{"compound": "Pd6NiAg2Sn3", "space_group": "C2/m", "method": "vdW-DF-C09", "remark": "doubtful: it includes the strain energy of another functional's geometry", "formation energy referenced to the P4/mmm phases of Pd2NiSn and Pd2AgSn [meV atom⁻¹]": 10.62}